Computed values

Within LAK with a full core hole on r2SCAN geometries, the O atom (of those within 4 Å) whose 1s level changes most at an O vacancy (charge 0) in amorphous 1:4:1 indium-gallium-zinc oxide (remark: such values missed their lab check; a learned potential made the glass; some sites may ionize in a larger cell; some sites include a lasting rearrangement of the glass) is found to have a center of gravity of the O K-edge absorption between 528 and 548 eV, averaged over the 8 sites with 1 In and 2 Ga nearest neighbors (1 eV broadening, calibrated against the experimental ZnO peak) of 538.58 eV, an E_centroid (O K-edge XAS, 528–548 eV, 1 eV broadening, calibrated to expt. ZnO peak, avg. of the 3 sites bonded to 1 In + 1 Ga + 1 Zn) of 538.69 eV, a site-averaged O K-edge onset shift ΔE_onset (32 sites, relative to the same atom in the defect-free cell) of -0.28 eV, a change in onset energy of an atom's O K-edge absorption on introducing the defect, lowest of 32 sites of -1.14 eV, an edge-onset shift ΔE in the O K-edge absorption spectrum versus the same atom in the defect-free host, highest of 32 sites of 0.90 eV and a standard deviation (1σ) of the O K-edge absorption onset shift over 32 sites of 0.39 eV.